Computed values

Q: What does MACE-MPA-0 (machine-learned potential) give for InGa2AlSb4 [R3m]?
A: The energy of formation is -0.14 eV per atom.

Task: estimate the PET-MAD-S 1.6 (machine-learned potential) result for HfZr6CN6 [Cm].
Answer: energy of formation -1.87 eV per atom

Q: What does rev-vdW-DF2 give for AlTaSe4 [P-6m2]?
A: The energy of formation is -0.59 eV per atom.

Task: estimate the DFT (PBE) result for AlTa5C6 [P-3m1] (remark: doubtful: it includes the strain energy of another functional's geometry).
Answer: energy of formation -0.50 eV per atom